chalcopyrite zinc silicon diarsenide, start: HSE06 | G₀W₀@HSE06 | lowest direct HSE06+G0W0 bandgap 2.07 eV | smallest vertical gap relative to the band gap Eg, both from HSE06-based G₀W₀ 0.00 eV [experiment: smallest direct gap 2.13 eV (chalcopyrite, 300 K, A transition, pseudodirect material)]
orthorhombic dicalcium silicide (Pnma), start: HSE06 | G₀W₀@HSE06 | lowest direct HSE06+G0W0 bandgap 0.79 eV | smallest vertical gap relative to the band gap Eg, both from HSE06-based G₀W₀ 0.00 eV [experiment: band gap 0.9 eV (298 K)]
orthorhombic ZrGeTe3 (Pnma), start: HSE06 | G₀W₀@HSE06 | lowest direct HSE06+G0W0 bandgap 0.38 eV | smallest vertical gap relative to the band gap Eg, both from HSE06-based G₀W₀ 0.00 eV
bixbyite-type promethia, start: HSE06 | G₀W₀@HSE06 (remark: 4f levels left out) | lowest direct HSE06+G0W0 bandgap 6.11 eV | smallest vertical gap relative to the band gap Eg, both from HSE06-based G₀W₀ 0.04 eV
cubic RuAs12O20 (I23), start: HSE06 | G₀W₀@HSE06 | lowest direct HSE06+G0W0 bandgap 2.74 eV | smallest vertical gap relative to the band gap Eg, both from HSE06-based G₀W₀ 0.02 eV
Ca3BiP (Pm-3m), start: HSE06 | G₀W₀@HSE06 | lowest direct HSE06+G0W0 bandgap 0.77 eV | smallest vertical gap relative to the band gap Eg, both from HSE06-based G₀W₀ 0.00 eV